{"compound": "zinc-blende GaAs", "space_group": "F-43m, No. 216", "system": "complex of Mg at the Ga position and a H interstitial defect, charge -1, spin 1/2, about Cs symmetry, nucleus: As with 1 H at 1.71 Å, 3 Ga at 2.45 to 2.57 Å and 1 Mg at 2.58 Å, 1.71 Å from the atom with the most spin", "method": "PBEsol on HSE06 geometries", "remark": "this charge is never the stable one; not fully relaxed", "⁷⁵As nuclear quadrupole coupling constant [MHz]": 103, "atomic spin population (Voronoi partitioning) [electrons]": 0.103}